elementary step C$_2$H$_5$* + * → CH$_3$CH* + H* on Co(0001) by RPBE//rev-vdW-DF2 → activation energy (E$_a$) relative to the adsorbed reactant state 0.45 eV
dissociation of adsorbed CH$_3$CH into adsorbed CH$_2$CH and H on the Al/Rh-terminated RhAl(110) surface by r²SCAN+rVV10//rev-vdW-DF2 (remark: the same calculation in rev-vdW-DF2 missed its lab check) → activation energy (E$_a$) relative to the adsorbed reactant state 0.41 eV
elementary step CH$_3$C(CH$_2$)(CH$_3$)NH$_2$* + * → CH$_3$C(CH)(CH$_3$)NH$_2$* + H* on Cu(111) by r²SCAN+rVV10//rev-vdW-DF2 (remark: the same calculation in rev-vdW-DF2 missed its lab check) → activation energy (E$_a$) relative to the adsorbed reactant state 1.08 eV
breakdown of HCOOH already adsorbed on molybdenum (110) into HCO* and OH* by RPBE//rev-vdW-DF2 → activation energy (E$_a$) relative to the adsorbed reactant state 0.21 eV, energy of the activated complex relative to the reactant in the gas phase -0.46 eV
decomposition of adsorbed Al(CH3)Cl2 to adsorbed AlCl2 and adsorbed CH3 on Al-terminated θ-CuAl2(001) by rev-vdW-DF2 (remark: this method missed its lab check) → activation energy (E$_a$) relative to the adsorbed reactant state 0.70 eV, energy of the activated complex relative to the reactant in the gas phase -0.94 eV
the reaction C2H4* → CH2CH* + H* on Sc/Si-terminated ScSi(010) (axes c < a < b) by rev-vdW-DF2 (remark: this method missed its lab check) → activation energy (E$_a$) relative to the adsorbed reactant state 0.90 eV, energy of the activated complex relative to the reactant in the gas phase -0.02 eV
reaction HCN* → CH* + N* on Si-terminated ZrSi2(021) (axes c < a < b) by optB88-vdW//rev-vdW-DF2 (remark: the same calculation in rev-vdW-DF2 missed its lab check) → activation energy (E$_a$) relative to the adsorbed reactant state 1.20 eV, energy of the activated complex relative to the reactant in the gas phase -0.59 eV
P2* cracking to 2 atomic P* on a NiSi(111) slab with an Ni/Si mixed termination by optB88-vdW//rev-vdW-DF2 (remark: the same calculation in rev-vdW-DF2 missed its lab check) → activation energy (E$_a$) relative to the adsorbed reactant state 0.43 eV
splitting of surface-bound CH$_2$C(CH)NH$_2$ into surface-bound CH$_2$C(C)NH$_2$ and one hydrogen adatom on the (001) face of beta-Mo$_2$N terminated by molybdenum and nitrogen by RPBE//rev-vdW-DF2 (remark: the program warned about an electronic state) → activation energy (E$_a$) relative to the adsorbed reactant state 0.34 eV
reaction Rh(Me-amd)(CO)2* → Rh(CO)2* + Me-amd* on Rh(111), Me-amd: N,N'-dimethylacetamidinate by RPBE//rev-vdW-DF2 → activation energy (E$_a$) relative to the adsorbed reactant state 0.38 eV, energy of the activated complex relative to the reactant in the gas phase -0.59 eV
splitting of CCCCC* into CCC* + C2* on the mixed aluminum/iridium-terminated IrAl(110) surface by optB88-vdW//rev-vdW-DF2 (remark: the same calculation in rev-vdW-DF2 missed its lab check) → activation energy (E$_a$) relative to the adsorbed reactant state 1.25 eV
dissociation of adsorbed CH$_3$CCH into adsorbed CH$_3$CC and H on the Al/Ni-terminated NiAl(110) surface by rev-vdW-DF2 (remark: this method missed its lab check) → activation energy (E$_a$) relative to the adsorbed reactant state 1.33 eV, energy of the activated complex relative to the reactant in the gas phase -0.67 eV
surface decomposition of SiHF$_2$* to SiHF* + F* on the Si termination of Mo$_3$Si(110) by r²SCAN+rVV10//rev-vdW-DF2 (remark: the same calculation in rev-vdW-DF2 missed its lab check) → activation energy (E$_a$) relative to the adsorbed reactant state 0.48 eV
reaction Me-amd* → CH3NC(CH3)NCH2* + H* on Ru(10-11), Me-amd: N,N'-dimethylacetamidinate by rev-vdW-DF2 (remark: this method missed its lab check) → activation energy (E$_a$) relative to the adsorbed reactant state 0.66 eV
reaction MoH2Cp2* → MoH2(cyclo[CCHCHCHCH])(Cp)* + H* on Si-terminated tetragonal MoSi2(112) precovered with 15.7 Si per nm², surface cell area 1.65 nm² by r²SCAN+rVV10//rev-vdW-DF2 (remark: the same calculation in rev-vdW-DF2 missed its lab check on clean surfaces' barriers; the surface itself rearranges; the layer rearranges into a lower form than its reference; an adsorbed state may be short-lived; the barrier may be far too high, as the path may not begin at the reactant's lowest pose; the search may have missed a lower arrangement of the layer; the layer is metastable) → activation energy (E$_a$) relative to the adsorbed reactant state 2.31 eV
the reaction Ru(chd)(CO)3* → Ru(CO)3* + chd* on Ru/Si-terminated CsCl-type RuSi(110), chd: 1,3-cyclohexadiene by rev-vdW-DF2 (remark: this method missed its lab check; the path may rise further; only an estimate, as no saddle converged) → activation energy (E$_a$) relative to the adsorbed reactant state 0.28 eV, energy of the activated complex relative to the reactant in the gas phase -0.35 eV